Calculated properties

barium hexaferrite (BaFe12O19) | revPBE+D3 (remark: D3 may have made this false) | net magnetic moment μ 0.62 Bohr magnetons per atom [experiment: saturation moment per atom 0.622 μB (hexaferrite)]
CaTi2O4-type magnesium chromite | GGA-PBE (remark: in its own antiferromagnetic order) | net magnetic moment μ 0.00 Bohr magnetons per atom